Computed values

* a-InGaZnO (In:Ga:Zn = 5:1:3), O atom (bonded to 2 In, 1 Ga and 1 Zn; 2.65 Å from the defect) at an O vacancy (charge +2; the missing O was bonded to 3 In; nearest metals In at 2.1 Å, In at 2.4 Å, In at 2.5 Å, Ga at 3.1 Å and Zn at 3.5 Å): HSE06 on r2SCAN geometries (remark: such values missed their lab check; a learned potential made the glass) quadrupole coupling C_Q of ¹⁷O 3.13 MHz
* single C atom inserted into amorphous TaN, in one cell, at the most stable site, with nearby atoms Ta 2.07, Ta 2.08, Ta 2.10, Ta 2.16, Ta 2.22 Å away, without zero-point energy: PBEsol on rescaled r2SCAN geometries (remark: not checked against measurements; a learned potential made the glass) solution energy at the most stable site (per atom, from diamond) -0.04 eV